Relaxed structures from a DFT study of a Ge vacancy near the interface of Al2O3 on Ge(001)

They can include metastable forms and reference structures, such as a clean host or a free molecule. Learned potentials proposed many of the starting structures, and made any amorphous part.

A periodic cell (Al52Ge95H4O90, charge -4), relaxed in r2SCAN:
241
Lattice="11.3521 0 0 0 11.3521 0 0.9681 0.4424 29.8057" pbc="T T T"
O 8.521 8.768 0.069
Ge 2.058 1.967 0.531
Ge 4.4 4.239 0.497
Ge 5.034 10.582 0.483
Ge 7.484 1.425 0.734
Ge 10.6 4.903 0.793
Ge 1.085 6.559 0.853
Ge 7.465 7.468 0.86
Ge 9.878 9.725 0.905
Ge 3.345 0.327 1.926
Ge 5.976 2.944 1.952
Ge 0.299 3.041 1.955
Ge 3.084 5.733 1.999
Ge 5.852 8.815 2.039
Ge 0.251 8.497 2.111
Ge 8.772 0.07 2.243
Ge 8.853 5.883 2.15
Ge 1.757 10.136 3.299
Ge 10.294 1.56 3.432
Ge 7.343 4.421 3.408
Ge 4.474 7.258 3.373
Ge 4.633 1.597 3.544
Ge 1.766 4.298 3.521
Ge 7.353 10.004 3.622
Ge 10.206 7.254 3.675
Ge 8.806 2.983 4.825
Ge 5.942 5.858 4.827
Ge 3.108 8.674 4.827
Ge 0.358 0.161 4.851
Ge 0.353 5.787 4.936
Ge 5.948 0.109 4.977
Ge 3.142 2.909 4.978
Ge 8.823 8.679 5.057
Ge 7.406 1.564 6.306
Ge 4.558 4.417 6.287
Ge 10.236 4.376 6.284
Ge 7.37 7.206 6.34
Ge 1.786 1.431 6.419
Ge 1.664 7.334 6.354
Ge 4.437 10.1 6.364
Ge 10.349 10.075 6.376
Ge 8.867 0.17 7.704
Ge 0.283 2.931 7.686
Ge 5.941 2.957 7.712
Ge 8.854 5.814 7.719
Ge 3.147 5.86 7.677
Ge 5.922 8.645 7.689
Ge 0.647 8.996 7.976
Ge 2.782 11.085 8.014
Ge 4.454 1.42 9.012
Ge 10.336 7.325 9.028
Ge 1.718 4.395 9.091
Ge 7.41 4.376 9.088
Ge 7.394 10.067 9.091
Ge 10.286 1.525 9.188
Ge 4.505 7.28 9.158
Ge 2.874 8.841 10.175
Ge 0.56 11.292 10.182
Ge 5.996 5.83 10.449
Ge 3.109 2.89 10.486
Ge 8.8 2.951 10.511
Ge 11.663 5.851 10.519
Ge 8.841 8.637 10.498
Ge 5.962 11.497 10.512
Ge 10.333 10.167 11.746
Ge 4.577 4.371 11.792
Ge 4.428 9.998 11.757
Ge 1.625 1.442 11.888
Ge 10.227 4.37 11.898
Ge 7.367 7.224 11.93
Ge 1.793 7.336 11.863
Ge 7.424 1.54 11.977
Ge 3.172 5.776 13.188
Ge 5.855 8.693 13.238
Ge 11.567 2.865 13.342
Ge 5.955 3.032 13.304
Ge 8.805 5.762 13.325
Ge 11.638 8.756 13.261
Ge 3.16 11.435 13.314
Ge 8.946 11.421 13.307
Ge 1.766 4.314 14.555
Ge 10.202 7.316 14.634
Ge 7.337 10.088 14.597
Ge 4.666 1.477 14.714
Ge 4.516 7.175 14.684
Ge 7.49 4.251 14.825
Ge 1.7 10.098 14.843
Ge 10.284 1.437 14.962
Ge 11.77 5.892 15.791
Ge 6.54 0.578 15.962
Ge 3.003 2.747 15.991
Ge 6.283 6.034 15.951
Ge 8.561 8.557 16.006
Ge 2.825 8.325 16.112
Ge 8.347 2.322 16.167
Ge 0.638 0.32 16.526
O 7.474 7.205 16.703
O 1.501 7.056 16.826
H 11.061 5.197 16.976
O 1.745 1.842 17.079
O 9.092 9.463 17.388
H 6.122 11.588 17.383
O 6.181 3.301 17.53
O 3.38 3.632 17.53
O 3.552 9.11 17.476
O 5.626 5.938 17.663
O 8.722 2.436 17.949
O 11.688 10.958 18.083
Al 4.952 4.313 18.162
O 6.455 9.148 18.178
Al 1.812 3.129 18.527
Al 6.576 7.346 18.495
Al 0.982 6.746 18.566
Al 4.766 9.174 18.674
O 1.699 5.103 18.837
Al 6.993 2.49 18.888
O 11.414 3.052 18.965
Al 8.321 9.343 18.976
O 1.257 8.292 19.235
O 5.751 1.33 19.275
O 10.74 6.19 19.331
O 8.105 7.551 19.391
Al 11.683 9.751 19.382
Al 9.855 2.212 19.489
O 5.045 7.686 19.584
O 4.447 4.694 19.788
O 10.046 9.136 19.844
O 4.447 10.397 19.914
Al 11.181 4.559 20.034
O 8.182 1.767 20.143
O 6.929 3.836 20.103
O 7.674 10.602 20.057
O 2.509 2.99 20.189
Al 6.017 11.308 20.203
Al 2.745 4.886 20.318
Al 9.761 7.408 20.319
O 10.3 0.675 20.561
O 9.737 3.721 20.63
O 1.366 10.675 20.696
O 2.985 6.519 21.099
Al 3.101 10.47 21.081
Al 5.65 4.421 21.154
Al 8.566 0.335 21.278
Al 8.174 3.211 21.345
O 1.066 4.917 21.284
Al 4.534 7.502 21.273
Al 11.641 0.426 21.65
O 5.633 6.119 21.697
O 11.167 7.337 21.727
O 8.763 6.975 21.825
Al 2.716 2.399 21.863
Al 1.399 6.563 21.917
O 3.432 0.655 22.016
O 3.506 8.984 22.007
O 6.216 11.489 21.989
O 4.536 3.339 22.066
O 6.238 8.486 22.135
O 0.97 1.891 22.316
Al 7.064 6.936 22.307
O 8.611 1.757 22.446
O 7.292 4.297 22.457
O 8.501 10.369 22.656
Al 4.884 0.593 23.067
Al 10.027 7.101 23.058
Al 6.754 9.883 23.083
O 11.272 10.898 23.162
O 2.56 3.252 23.501
O 1.718 6.663 23.584
Al 4.281 3.479 23.821
Al 3.84 9.069 23.77
O 5.091 10.375 23.875
Al 0.878 2.688 24.044
O 7.378 6.469 23.997
Al 9.743 10.271 23.965
Al 8.802 1.871 24.149
Al 7.11 4.601 24.167
O 10.364 5.79 24.242
O 9.994 8.468 24.168
O 4.816 1.839 24.302
O 10.264 2.883 24.375
O 4.415 7.597 24.396
O 7.349 2.76 24.633
O 5.284 4.785 24.555
O 2.568 10.019 24.645
Al 1.032 10.925 24.58
Al 12.11 5.922 24.732
O 7.14 9.154 24.833
O 9.009 11.63 24.946
O 1.303 1.245 25.068
O 0.835 4.23 25.179
Al 9.925 4.374 25.378
Al 7.631 7.508 25.393
Al 4.892 6.356 25.463
O 11.192 10.079 25.587
O 8.155 4.711 25.714
Al 10.702 8.272 25.946
Al 5.166 1.484 26.05
O 12.006 6.993 26.136
O 6.57 0.397 26.166
Al 6.418 9.997 26.279
O 3.714 0.589 26.446
Al 7.297 3.238 26.381
O 9.037 7.668 26.422
Al 3.237 10.151 26.378
O 6.334 6.903 26.483
O 2.749 3.111 26.656
O 3.756 5.887 26.732
Al 8.395 11.711 26.709
Al 2.125 1.45 26.802
O 5.632 2.99 26.827
O 4.872 9.603 26.93
O 8.468 2.152 27.023
Al 0.894 3.834 26.964
O 10.433 4.032 27.037
O 2.745 8.508 26.965
O 1.689 10.974 27.229
Al 2.125 6.84 27.289
O 7.925 9.988 27.311
O 11.932 2.171 27.515
Al 11.265 10.577 27.459
O 9.992 11.752 27.538
Al 3.447 4.357 27.632
O 10.718 8.91 27.661
Al 10.129 2.271 27.806
O 1.749 5.098 27.85
Al 8.983 8.695 27.985
Al 6.402 6.83 28.298
Al 3.859 8.603 28.447
O 6.244 5.191 28.874
O 7.996 7.478 28.908
H 5.573 10.518 28.936
O 2.62 1.369 28.963
O 2.537 7.324 28.986
Al 2.124 11.055 29.015
O 5.239 7.796 29.054
H 11.003 5.093 29.213
O 3.947 3.789 29.35
O 11.758 10.811 29.308
O 3.29 9.929 29.43
O 9.644 2.569 29.478
O 7.33 0.751 29.691

A periodic cell (Al52Ge95H4O90, charge -4), relaxed in r2SCAN:
241
Lattice="11.3521 0 0 0 11.3521 0 0.9681 0.4424 29.8057" pbc="T T T"
O 8.521 8.762 0.075
Ge 2.067 1.964 0.541
Ge 4.403 4.237 0.503
Ge 5.036 10.575 0.474
Ge 7.491 1.419 0.731
Ge 10.604 4.886 0.789
Ge 1.085 6.549 0.846
Ge 7.465 7.458 0.858
Ge 9.88 9.717 0.903
Ge 3.359 0.324 1.928
Ge 5.983 2.937 1.951
Ge 0.307 3.032 1.96
Ge 3.087 5.742 1.995
Ge 5.842 8.803 2.029
Ge 8.855 5.867 2.145
Ge 0.245 8.48 2.109
Ge 8.778 0.063 2.241
Ge 1.764 10.123 3.277
Ge 10.298 1.55 3.438
Ge 7.346 4.412 3.412
Ge 4.478 7.254 3.388
Ge 4.646 1.592 3.548
Ge 1.777 4.301 3.511
Ge 7.348 9.99 3.601
Ge 10.204 7.237 3.676
Ge 0.37 0.137 4.839
Ge 8.811 2.971 4.832
Ge 5.946 5.845 4.839
Ge 3.096 8.679 4.83
Ge 0.35 5.762 4.928
Ge 5.973 0.106 4.972
Ge 3.175 2.941 4.968
Ge 8.783 8.642 5.043
Ge 7.42 1.552 6.321
Ge 4.556 4.442 6.325
Ge 10.241 4.361 6.296
Ge 1.719 7.25 6.338
Ge 4.519 10.035 6.345
Ge 10.278 10.092 6.318
Ge 1.761 1.494 6.358
Ge 7.338 7.201 6.374
Ge 8.841 0.137 7.744
Ge 0.311 2.956 7.72
Ge 5.972 2.973 7.715
Ge 8.829 5.779 7.718
Ge 3.225 5.909 7.785
Ge 5.871 8.563 7.8
Ge 0.363 8.725 7.778
Ge 3.069 11.365 7.816
Ge 4.572 1.484 9.127
Ge 1.735 4.428 9.12
Ge 7.424 4.356 9.123
Ge 10.27 7.212 9.122
Ge 7.354 10.047 9.126
Ge 10.265 1.547 9.154
Ge 4.352 7.428 9.429
Ge 1.93 9.807 9.402
Ge 5.98 5.845 10.414
Ge 0.389 11.433 10.443
Ge 3.131 2.926 10.52
Ge 8.813 2.938 10.546
Ge 8.8 8.61 10.528
Ge 0.425 5.917 10.611
Ge 5.896 11.375 10.629
Ge 2.083 7.625 11.639
Ge 4.159 9.709 11.57
Ge 4.612 4.396 11.831
Ge 10.271 4.387 11.894
Ge 10.277 10.08 11.854
Ge 1.716 1.476 11.99
Ge 7.408 1.504 11.986
Ge 7.343 7.183 11.967
Ge 3.151 5.843 13.121
Ge 5.799 8.702 13.185
Ge 11.723 8.706 13.248
Ge 5.964 3.017 13.319
Ge 8.827 5.745 13.337
Ge 3.221 11.34 13.302
Ge 8.919 11.413 13.343
Ge 11.578 2.882 13.362
Ge 1.803 4.342 14.53
Ge 10.226 7.318 14.623
Ge 7.305 10.056 14.592
Ge 4.664 1.455 14.711
Ge 4.529 7.153 14.672
Ge 7.5 4.242 14.832
Ge 1.696 10.104 14.848
Ge 10.304 1.417 14.968
Ge 11.78 5.883 15.785
Ge 6.542 0.566 15.962
Ge 3.015 2.758 15.98
Ge 6.289 6.03 15.95
Ge 8.568 8.546 15.999
Ge 2.842 8.32 16.094
Ge 8.358 2.309 16.16
Ge 0.663 0.312 16.537
O 7.488 7.192 16.709
O 1.509 7.046 16.819
H 11.084 5.179 16.973
O 1.75 1.854 17.072
O 9.096 9.456 17.383
H 6.127 11.579 17.385
O 6.18 3.294 17.534
O 3.381 3.641 17.529
O 3.559 9.095 17.472
O 5.636 5.932 17.668
O 8.727 2.428 17.945
O 11.683 10.978 18.103
Al 4.954 4.313 18.158
O 6.463 9.142 18.179
Al 1.816 3.128 18.518
Al 6.587 7.337 18.49
Al 0.983 6.746 18.554
Al 4.772 9.164 18.669
O 1.697 5.102 18.841
Al 6.996 2.486 18.886
O 11.42 3.049 18.962
Al 8.322 9.339 18.969
O 1.256 8.29 19.23
O 5.751 1.335 19.292
O 10.744 6.19 19.332
O 8.11 7.548 19.396
Al 11.683 9.749 19.379
Al 9.861 2.209 19.48
O 5.054 7.68 19.584
O 4.45 4.69 19.788
O 10.047 9.136 19.846
O 4.452 10.39 19.91
Al 11.189 4.557 20.028
O 8.19 1.765 20.14
O 6.937 3.833 20.105
O 7.676 10.599 20.056
O 2.511 2.987 20.187
Al 6.019 11.302 20.202
Al 2.747 4.883 20.316
Al 9.763 7.407 20.315
O 10.305 0.672 20.562
O 9.745 3.717 20.627
O 1.37 10.667 20.7
Al 5.652 4.415 21.147
O 2.99 6.514 21.1
Al 3.106 10.463 21.075
Al 8.574 0.332 21.269
Al 8.182 3.208 21.34
O 1.068 4.913 21.288
Al 4.54 7.493 21.267
Al 11.646 0.419 21.646
O 5.637 6.11 21.7
O 11.173 7.338 21.73
O 8.768 6.971 21.829
Al 2.721 2.393 21.857
Al 1.403 6.56 21.916
O 3.434 0.648 22.016
O 3.513 8.978 22.007
O 6.214 11.474 21.992
O 4.545 3.329 22.065
O 6.239 8.477 22.141
O 0.975 1.884 22.317
Al 7.069 6.927 22.306
O 8.612 1.75 22.444
O 7.306 4.292 22.461
O 8.503 10.364 22.653
Al 4.885 0.586 23.067
Al 10.033 7.098 23.057
Al 6.756 9.88 23.077
O 11.273 10.892 23.162
O 2.565 3.245 23.499
O 1.723 6.66 23.584
Al 4.287 3.473 23.816
Al 3.845 9.062 23.767
O 5.093 10.37 23.884
Al 0.882 2.682 24.037
O 7.378 6.463 24.001
Al 9.741 10.266 23.957
Al 8.805 1.865 24.144
Al 7.116 4.595 24.166
O 10.368 5.787 24.246
O 9.998 8.465 24.171
O 4.819 1.834 24.303
O 10.268 2.876 24.376
O 4.416 7.596 24.408
O 7.353 2.751 24.637
O 5.288 4.777 24.558
O 2.572 10.013 24.645
Al 1.035 10.917 24.574
Al 12.115 5.917 24.73
O 7.144 9.15 24.835
O 9.014 11.624 24.947
O 1.306 1.238 25.065
O 0.84 4.224 25.179
Al 9.931 4.368 25.377
Al 7.634 7.505 25.391
Al 4.899 6.347 25.462
O 11.204 10.071 25.592
O 8.161 4.703 25.716
Al 10.708 8.266 25.945
Al 5.17 1.482 26.049
O 12.012 6.986 26.137
O 6.573 0.394 26.169
Al 6.42 9.994 26.275
O 3.718 0.584 26.447
Al 7.301 3.23 26.381
O 9.041 7.663 26.422
Al 3.243 10.145 26.373
O 6.339 6.898 26.486
O 2.754 3.102 26.656
O 3.766 5.88 26.737
Al 8.399 11.705 26.707
Al 2.125 1.442 26.786
O 5.635 2.986 26.833
O 4.876 9.601 26.94
O 8.47 2.145 27.032
Al 0.901 3.827 26.962
O 10.439 4.023 27.038
O 2.75 8.504 26.967
O 1.696 10.97 27.234
Al 2.133 6.833 27.285
O 7.926 9.983 27.313
O 11.94 2.163 27.515
Al 11.271 10.569 27.455
O 9.997 11.745 27.538
Al 3.456 4.347 27.629
O 10.72 8.904 27.664
Al 10.135 2.264 27.804
O 1.757 5.089 27.851
Al 8.984 8.689 27.978
Al 6.403 6.826 28.298
Al 3.866 8.603 28.446
O 6.251 5.189 28.884
O 7.999 7.473 28.907
H 5.571 10.523 28.924
O 2.623 1.365 28.983
O 2.539 7.319 28.984
Al 2.129 11.05 29.016
O 5.243 7.792 29.059
H 11.009 5.064 29.212
O 11.763 10.802 29.311
O 3.951 3.786 29.358
O 3.293 9.923 29.438
O 9.657 2.56 29.481
O 7.34 0.739 29.694

A periodic cell (Al52Ge95H4O90, charge -3, net moment 1 μB), relaxed in r2SCAN:
241
Lattice="11.3521 0 0 0 11.3521 0 0.9681 0.4424 29.8057" pbc="T T T"
O 8.528 8.761 0.081
Ge 2.079 1.96 0.538
Ge 4.412 4.235 0.496
Ge 5.046 10.567 0.47
Ge 7.503 1.417 0.725
Ge 10.613 4.878 0.779
Ge 1.094 6.543 0.838
Ge 7.475 7.454 0.851
Ge 9.891 9.713 0.896
Ge 3.37 0.319 1.922
Ge 5.994 2.937 1.942
Ge 0.319 3.027 1.954
Ge 3.096 5.739 1.987
Ge 5.857 8.799 2.029
Ge 8.864 5.861 2.133
Ge 0.256 8.475 2.1
Ge 8.793 0.06 2.233
Ge 1.775 10.118 3.264
Ge 10.308 1.547 3.43
Ge 7.357 4.408 3.403
Ge 4.487 7.25 3.379
Ge 4.659 1.593 3.535
Ge 1.784 4.298 3.501
Ge 7.366 9.993 3.595
Ge 10.211 7.231 3.661
Ge 0.382 0.129 4.829
Ge 8.822 2.969 4.825
Ge 5.956 5.843 4.829
Ge 3.103 8.677 4.818
Ge 0.347 5.749 4.913
Ge 5.994 0.116 4.956
Ge 3.186 2.939 4.955
Ge 8.801 8.638 5.037
Ge 1.763 1.498 6.342
Ge 7.438 1.552 6.315
Ge 4.573 4.431 6.312
Ge 10.246 4.353 6.294
Ge 1.723 7.233 6.306
Ge 4.543 10.04 6.31
Ge 10.294 10.092 6.319
Ge 7.355 7.194 6.359
Ge 8.85 0.129 7.745
Ge 0.32 2.951 7.722
Ge 5.985 2.972 7.711
Ge 8.835 5.777 7.718
Ge 3.211 5.886 7.756
Ge 5.896 8.581 7.77
Ge 0.366 8.683 7.767
Ge 3.117 11.389 7.782
Ge 4.589 1.493 9.132
Ge 10.28 1.532 9.15
Ge 1.734 4.426 9.123
Ge 7.413 4.372 9.12
Ge 10.268 7.202 9.133
Ge 7.355 10.054 9.128
Ge 4.341 7.442 9.333
Ge 1.937 9.847 9.318
Ge 5.948 5.869 10.436
Ge 3.13 2.924 10.515
Ge 8.796 8.611 10.524
Ge 0.402 11.419 10.496
Ge 8.811 2.939 10.557
Ge 0.417 5.904 10.622
Ge 5.896 11.374 10.639
Ge 4.136 9.725 11.568
Ge 2.041 7.594 11.69
Ge 4.596 4.395 11.834
Ge 10.263 4.382 11.899
Ge 10.269 10.063 11.869
Ge 1.732 1.483 12.007
Ge 7.407 1.505 11.984
Ge 7.333 7.2 11.967
Ge 3.141 5.83 13.146
Ge 5.78 8.708 13.195
Ge 5.961 3.021 13.323
Ge 8.814 5.747 13.34
Ge 11.702 8.696 13.281
Ge 3.226 11.34 13.325
Ge 11.567 2.879 13.373
Ge 8.914 11.417 13.354
Ge 1.782 4.341 14.548
Ge 10.202 7.313 14.641
Ge 7.287 10.067 14.596
Ge 4.66 1.465 14.72
Ge 4.51 7.16 14.681
Ge 7.488 4.25 14.834
Ge 1.687 10.104 14.858
Ge 10.29 1.425 14.977
Ge 11.758 5.88 15.803
Ge 6.532 0.575 15.974
Ge 3.008 2.76 15.99
Ge 6.276 6.034 15.958
Ge 8.545 8.552 16.006
Ge 2.823 8.318 16.109
Ge 8.343 2.321 16.172
Ge 0.65 0.321 16.543
O 7.476 7.194 16.705
O 1.494 7.045 16.822
H 11.066 5.17 16.987
O 1.741 1.855 17.068
O 9.082 9.469 17.378
H 6.116 11.593 17.398
O 6.186 3.295 17.528
O 3.383 3.633 17.533
O 3.553 9.097 17.473
O 5.629 5.932 17.669
O 8.725 2.431 17.945
O 11.68 10.976 18.099
Al 4.958 4.307 18.168
O 6.454 9.141 18.174
Al 1.812 3.135 18.53
Al 6.576 7.341 18.504
Al 0.983 6.745 18.569
Al 4.765 9.167 18.673
O 1.702 5.102 18.838
Al 6.995 2.486 18.891
O 11.415 3.052 18.965
Al 8.32 9.341 18.973
O 1.258 8.295 19.227
O 5.751 1.327 19.275
O 10.742 6.189 19.333
O 8.107 7.549 19.392
Al 11.682 9.751 19.386
Al 9.861 2.208 19.492
O 5.049 7.682 19.587
O 4.449 4.691 19.791
O 10.044 9.134 19.839
O 4.446 10.393 19.91
Al 11.181 4.557 20.039
O 8.185 1.765 20.14
O 6.93 3.833 20.103
O 7.671 10.599 20.055
O 2.509 2.989 20.19
Al 6.014 11.304 20.203
Al 2.747 4.885 20.321
Al 9.761 7.407 20.319
O 10.301 0.671 20.562
O 9.739 3.716 20.633
O 1.366 10.67 20.699
O 2.986 6.518 21.099
Al 3.102 10.466 21.079
Al 5.651 4.416 21.156
Al 8.567 0.331 21.273
Al 8.175 3.207 21.345
O 1.067 4.916 21.287
Al 4.537 7.497 21.274
Al 11.642 0.422 21.649
O 5.635 6.114 21.701
O 11.169 7.339 21.728
O 8.765 6.973 21.829
Al 2.717 2.394 21.861
Al 1.401 6.563 21.919
O 3.431 0.65 22.019
O 3.51 8.981 22.007
O 6.211 11.48 21.99
O 4.538 3.332 22.066
O 6.236 8.479 22.141
O 0.97 1.887 22.316
Al 7.065 6.931 22.31
O 8.609 1.751 22.445
O 7.294 4.289 22.461
O 8.499 10.365 22.654
Al 4.883 0.589 23.069
Al 10.031 7.098 23.059
Al 6.753 9.882 23.08
O 11.269 10.891 23.16
O 2.561 3.247 23.501
O 1.721 6.665 23.586
Al 4.282 3.476 23.818
Al 3.845 9.064 23.767
O 5.093 10.373 23.886
Al 0.877 2.684 24.037
O 7.377 6.462 24.002
Al 9.738 10.266 23.958
Al 8.804 1.866 24.146
Al 7.114 4.593 24.169
O 10.368 5.788 24.247
O 9.997 8.465 24.172
O 4.818 1.838 24.305
O 10.267 2.877 24.379
O 4.418 7.598 24.408
O 7.352 2.751 24.642
O 5.287 4.778 24.559
O 2.572 10.012 24.645
Al 1.035 10.914 24.569
Al 12.115 5.917 24.731
O 7.144 9.152 24.836
O 9.013 11.625 24.949
O 1.305 1.235 25.06
O 0.839 4.224 25.182
Al 9.931 4.369 25.381
Al 7.636 7.506 25.39
Al 4.902 6.349 25.459
O 11.206 10.07 25.592
O 8.161 4.704 25.72
Al 10.712 8.264 25.944
Al 5.17 1.486 26.049
O 12.016 6.984 26.141
O 6.573 0.397 26.174
Al 6.42 9.996 26.276
O 3.72 0.582 26.445
Al 7.301 3.232 26.386
O 9.043 7.662 26.422
Al 3.245 10.144 26.371
O 6.34 6.903 26.488
O 2.759 3.098 26.65
O 3.773 5.88 26.738
Al 8.399 11.708 26.708
Al 2.125 1.44 26.77
O 5.631 2.991 26.839
O 8.468 2.147 27.042
Al 0.906 3.827 26.962
O 10.443 4.022 27.042
O 2.756 8.503 26.968
O 4.879 9.604 26.952
O 1.699 10.969 27.232
Al 2.141 6.829 27.283
O 7.926 9.985 27.316
Al 11.272 10.57 27.448
O 11.946 2.161 27.513
O 9.999 11.746 27.539
Al 3.47 4.339 27.62
O 10.721 8.905 27.666
Al 10.141 2.264 27.8
O 1.769 5.083 27.855
Al 8.985 8.69 27.97
Al 6.404 6.829 28.296
Al 3.874 8.607 28.444
O 6.261 5.191 28.884
O 8.003 7.476 28.908
H 5.579 10.514 28.922
O 2.63 1.363 28.99
O 2.545 7.319 28.983
Al 2.135 11.048 29.01
O 5.245 7.79 29.07
H 11.014 5.053 29.204
O 11.768 10.803 29.31
O 3.962 3.78 29.362
O 3.296 9.922 29.447
O 9.671 2.56 29.484
O 7.348 0.735 29.7
